First-principles data

compound & system & method & remark & initial-state Ga 1s core-level shift (CLS) from the mean Ga binding energy in the defect-free film [eV] & Ga 1s binding energy shift without final-state effects, relative to the same atom in the absence of the defect [eV] \\
\hline
non-crystalline InGaZnO4 formed by cooling at 270 kelvin per picosecond & Ga atom (bonded to 4 O; 3.96 Å from the defect) at an O vacancy (charge 0; the missing O was bonded to 2 In, 1 Ga and 1 Zn; nearest metals Ga at 1.5 Å, Zn at 2.2 Å, In at 2.3 Å, In at 2.8 Å and Ga at 3.3 Å) & DFT (r2SCAN) & not checked against measurements; a learned potential made the glass; with the core hole its sign may differ & -0.11 & -0.12 \\